Ru2NiAl3 (space group P-3m1)
functional: r2SCAN
remark: without LO-TO splitting
highest zone-center phonon: 362 cm-1

ordered MgSe0.6Te0.4 (space group R3m)
functional: r2SCAN
remark: without LO-TO splitting
highest zone-center phonon: 327 cm-1

La4O (space group Pm-3m), -0.8% biaxial strain in the (110) plane
functional: HSE06
remark: without LO-TO splitting
highest zone-center phonon: 247 cm-1

MoIrGe (space group Imma)
functional: MACE-MPA-0 (machine-learned potential)
remark: without LO-TO splitting
highest zone-center phonon: 207 cm-1

YGa3N4 (space group Pmm2), on the lattice of InGa3N4
functional: r2SCAN
remark: without LO-TO splitting
highest zone-center phonon: 724 cm-1

ScIrGa2 (space group Cmcm), at 3 GPa
functional: HSE06
remark: without LO-TO splitting
highest zone-center phonon: 241 cm-1

AgAuCuSbSe4 (space group P222), on the lattice of AgAuCuSbTe4
functional: r2SCAN
remark: without LO-TO splitting
highest zone-center phonon: 188 cm-1

Pt4Ag3 (space group I4/mmm)
functional: r2SCAN
remark: without LO-TO splitting
highest zone-center phonon: 176 cm-1

Rb3K3Hg3Te2Se (space group Imm2), at 1 GPa
functional: r2SCAN
remark: without LO-TO splitting
highest zone-center phonon: 122 cm-1

Hf2CoCu (space group Fm-3m)
functional: r2SCAN
remark: without LO-TO splitting
highest zone-center phonon: 163 cm-1

Ag4ZnCuAl2 (space group Cmmm), on the lattice of Pd4ZnCuAl2
functional: r2SCAN
remark: without LO-TO splitting
highest zone-center phonon: 313 cm-1

Ta2Si (space group I4/mcm), +1.5% biaxial strain in the (001) plane
functional: r2SCAN
remark: without LO-TO splitting
highest zone-center phonon: 448 cm-1

Ag2MgSiO4 (space group C2/m)
functional: r2SCAN
remark: without LO-TO splitting
highest zone-center phonon: 736 cm-1

BaAgPO4 (space group I-4)
functional: r2SCAN
remark: without LO-TO splitting
highest zone-center phonon: 1005 cm-1

MgTe (space group Pmmn)
functional: PBEsol
remark: without LO-TO splitting
highest zone-center phonon: 290 cm-1

CrF6 (space group R-3), at 4 GPa
functional: r2SCAN+rVV10
remark: without LO-TO splitting
highest zone-center phonon: 729 cm-1